compound & symmetry & functional & result \\
\hline
C$_8$H$_9$NO$_4$S & No. 2 & r2SCAN+rVV10 & first-neighbor distance r(H–O) 1.01 Å; first-neighbor distance r(H–N) 1.02 Å; first-neighbor distance r(C–H) 1.08 Å; first-neighbor distance r(C–O) 1.24 Å; shortest C–C distance 1.38 Å; first-neighbor distance r(C–N) 1.39 Å \\
AgAuPt$_2$ & No. 166 & DFT (r2SCAN) & shortest Ag–Ag distance 2.80 Å; shortest Au–Au distance 2.80 Å; shortest Pt–Pt distance 2.80 Å \\